First-principles data

formula	space group	case	functional	remark	result
monoclinic HfO2	-	Si replacing Hf adjacent to S replacing O (Si_Hf–S_O), defect charge 0, O site with CN = 4, C1 point symmetry	r²SCAN	-	average distance between the defect Si atom and 2 neighboring O atoms 1.681 Å; net μ_spin 0 μB
α-quartz SiO2	P3221, #154	native Si interstitial (Si_i), q = +4, point group C1	PBEsol at r2SCAN's lattice	further local modes may be missing	average distance between the defect Si atom and 2 neighboring O atoms 1.586 Å